Calculated properties

La₂Ca₂Li₁₂Te₃ [P4/nmm, no. 129]; DFT-PBEsol; formation energy per atom: -0.49 eV atom⁻¹
PtPaSe [P4/nmm], (001) surface; DFT (LDA); specific surface energy: 0.59 J/m²